{"formula": "zinc-blende SiGe", "sg": "F-43m", "case": "interstitial Cu, an ordered alloy, in its lowest form at each charge", "xc": "DD-r2SCAN", "remark": "not checked against measurements", "isotropic elastic dipole in charge state +1 with the Fermi level at the VBM (positive for lattice expansion) [eV]": 3.9}
{"formula": "diamond cubic Si", "sg": "Fd-3m", "case": "interstitial Os, in its lowest form at each charge", "xc": "r2SCAN", "isotropic elastic dipole in charge state +2 with the Fermi level at the VBM (positive for lattice expansion) [eV]": 1.5}
{"formula": "B2 NiAl", "sg": "Pm3̄m, No. 221", "case": "substitutional Au on the Ni site (Au_Ni)", "xc": "r2SCAN", "remark": "not checked against measurements", "isotropic elastic dipole (positive for lattice expansion) [eV]": 9.7}
{"formula": "B2 RuAl", "sg": "Pm3̄m, No. 221", "case": "substitutional Y on the Ru site (Y_Ru)", "xc": "r2SCAN", "remark": "not checked against measurements", "isotropic elastic dipole (positive for lattice expansion) [eV]": 20.0}